At the DFT (r2SCAN) level, cubic Ba8 O24 Sb5 Sc3 (space group Pm-3m) shows an average volume per atom of 14 Å^3/atom.
According to rev-vdW-DF2, Rh3InBi2 (space group P63/mcm) has an average volume per atom of 21 Å^3/atom.
At the DFT (r2SCAN) level, rhombohedral Ca2 N4 Y3 (space group R-3m) shows an average volume per atom of 18 Å^3/atom.
At the hybrid DFT (HSE06) level, orthorhombic In1 N14 P8 (space group Imm2) shows an average volume per atom of 13 Å^3/atom.